First-principles data

DFT-r2SCAN run on La2Pd2SbAs [P-6m2] finished: As 4p partial density of states at the Fermi level per eV per As atom = 0.060
DFT-r2SCAN run on Hf6RhGa2 [P-62m] finished: Hf 5d partial density of states at the Fermi level per eV per Hf atom = 1.09, Rh 4d partial density of states at the Fermi level per eV per Rh atom = 0.40, Ga 4s partial density of states at the Fermi level per eV per Ga atom = 0.017, Ga 4p partial density of states at the Fermi level per eV per Ga atom = 0.24
DFT-r2SCAN run on Ag1 Cu1 Pd2 [R3m, rhombohedral] finished: Pd 4d partial density of states at the Fermi level per eV per Pd atom = 0.67, Cu 3d partial density of states at the Fermi level per eV per Cu atom = 0.13, Ag 4d partial density of states at the Fermi level per eV per Ag atom = 0.032
DFT-r2SCAN run on B1 Cr1 Ti1 [C2/m, monoclinic] finished: Ti 3d partial density of states at the Fermi level per eV per Ti atom = 0.71, Cr 3d partial density of states at the Fermi level per eV per Cr atom = 0.72, B 2p partial density of states at the Fermi level per eV per B atom = 0.13
DFT-r2SCAN run on Co1 Rh1 Si1 [Cmcm, orthorhombic] finished: Co 3d partial density of states at the Fermi level per eV per Co atom = 0.68, Rh 4d partial density of states at the Fermi level per eV per Rh atom = 0.61, Si 3p partial density of states at the Fermi level per eV per Si atom = 0.19
DFT-r2SCAN run on Ga2 Ni4 Sr3 [C2/m, monoclinic] finished: Sr 4d partial density of states at the Fermi level per eV per Sr atom = 0.35, Ni 3d partial density of states at the Fermi level per eV per Ni atom = 0.49, Ga 4s partial density of states at the Fermi level per eV per Ga atom = 0.045, Ga 4p partial density of states at the Fermi level per eV per Ga atom = 0.64
DFT-r2SCAN run on Ga1 La1 Ru1 [Pnma, orthorhombic] finished: La 5d partial density of states at the Fermi level per eV per La atom = 0.63, La 4f partial density of states at the Fermi level per eV per La atom = 0.083, Ru 4d partial density of states at the Fermi level per eV per Ru atom = 0.67, Ga 4s partial density of states at the Fermi level per eV per Ga atom = 0.055, Ga 4p partial density of states at the Fermi level per eV per Ga atom = 0.36
r2SCAN+rVV10 run on Ba3 Sb3 Sr1 [P213, cubic] finished: Ba 5d partial density of states at the Fermi level per eV per Ba atom = 0.35, Sr 4d partial density of states at the Fermi level per eV per Sr atom = 0.41, Sb 5s partial density of states at the Fermi level per eV per Sb atom = 0.010, Sb 5p partial density of states at the Fermi level per eV per Sb atom = 1.81